## amorphous SiO2 with 4.1 OH per nm², reaction O-H* + Si(NCO)4 → O-Si(NCO)3* + HNCO at a full inhibitor layer of (dimethylamino)trimethylsilane (bound by SiMe3(NMe2) + H* → SiC3H9* + C2H7N; 2.8 per nm²), less one molecule per cell,, 1.45 nm² cell, gas at 10 Pa
transition-state theory on rev-vdW-DF2//r²SCAN+rVV10 results
remark: not checked against measurements; one patch of a glass that a learned potential made; the slab has a lower form; with estimated vibrations
log10 of the net rate per site in s⁻¹ at 150 °C, ignoring competing reactions: -12.1
log10 of the net rate per site in s⁻¹ at 250 °C, ignoring competing reactions: -10.3
log10 of the net rate per site in s⁻¹ at 350 °C, ignoring competing reactions: -9.1

## bare copper(111), reaction [CH3O3S]* + Ru(tmm)(CO)3 → [CH3O3S]Ru(tmm)(CO)2* + CO (Ru(tmm)(CO)3 = tricarbonyl(trimethylenemethane)ruthenium) at a full inhibitor layer of methanesulfonic acid (bound by MeSO3H → CH3SO3* + ½ H2; 5.4 per nm²), less one molecule per cell,, 1.48 nm² cell, gas at 10 Pa
transition-state theory on rev-vdW-DF2//r²SCAN+rVV10 results
remark: not checked against measurements; the reference layer relaxed to a lower form; with estimated vibrations
log10 of the net rate per site in s⁻¹ at 150 °C, ignoring competing reactions: -17.1
log10 of the net rate per site in s⁻¹ at 250 °C, ignoring competing reactions: -14.0
log10 of the net rate per site in s⁻¹ at 350 °C, ignoring competing reactions: -11.9

## amorphous HfO2 with 6.7 OH/nm², functionalized by O-H* + MoO2Br2 → O-MoO2Br* + HBr, reaction MoO2Br* + H2 → MoHO2* + HBr, 1.19 nm² cell, gas at 10 Pa
transition-state theory on r²SCAN+rVV10 results
remark: not checked against measurements; one patch of a glass that a learned potential made
log10 of the net rate per site in s⁻¹ at 150 °C, ignoring competing reactions: -12.1
log10 of the net rate per site in s⁻¹ at 250 °C, ignoring competing reactions: -9.0
log10 of the net rate per site in s⁻¹ at 350 °C, ignoring competing reactions: -7.0
log10 of the net rate per site in s⁻¹ at 450 °C, ignoring competing reactions: -5.7

## bare ruthenium(0001), reaction Al(iBu)3 → Al(iBu)2* + iBu* (Al(iBu)3 = triisobutylaluminium) at a full inhibitor layer of aniline (bound by aniline → C6H6N* + ½ H2; 1.9 per nm²), less one molecule per cell,, 1.57 nm² cell, gas at 10 Pa
transition-state theory on r²SCAN+rVV10 results
remark: not checked against measurements; from a constrained structure, not a true saddle; the product can fall back, so it assumes a further step that takes 1 s; with estimated vibrations
log10 of the net rate per site in s⁻¹ at 150 °C, ignoring competing reactions: 4.2
log10 of the net rate per site in s⁻¹ at 250 °C, ignoring competing reactions: 4.0
log10 of the net rate per site in s⁻¹ at 350 °C, ignoring competing reactions: 3.6

## bare tungsten(110), reaction HfCp2Cl2 → C10H9Cl2Hf* + H* (by C-H scission; HfCp2Cl2 = dichlorobis(cyclopentadienyl)hafnium) at a full inhibitor layer of butanethiol (bound by BuSH → C4H9S* + ½ H2; 6.1 per nm²), 1.48 nm² cell, gas at 10 Pa
transition-state theory on rev-vdW-DF2//r²SCAN+rVV10 results
remark: not checked against measurements; from a constrained structure, not a true saddle; the final products' energy is unknown; the inhibitors move aside, over an unknown barrier; with estimated vibrations
log10 of the net rate per site in s⁻¹ at 150 °C, ignoring competing reactions: -83.1
log10 of the net rate per site in s⁻¹ at 250 °C, ignoring competing reactions: -67.6
log10 of the net rate per site in s⁻¹ at 350 °C, ignoring competing reactions: -57.0

## bare TiN(100) slab, reaction Ru(cymene)(chd) → Ru(cymene)* + chd* (Ru(cymene)(chd) = (1,3-cyclohexadiene)(p-cymene)ruthenium) at a full inhibitor layer of aniline (bound by aniline → C6H6N* + ½ H2; 4.5 per nm²), 1.78 nm² cell, gas at 10 Pa
transition-state theory on r²SCAN+rVV10 results
remark: not checked against measurements; a surface atom is drawn up, over an unknown barrier; from a constrained structure, not a true saddle; the final products' energy is unknown; with estimated vibrations
log10 of the net rate per site in s⁻¹ at 150 °C, ignoring competing reactions: -68.0
log10 of the net rate per site in s⁻¹ at 250 °C, ignoring competing reactions: -55.5
log10 of the net rate per site in s⁻¹ at 350 °C, ignoring competing reactions: -47.0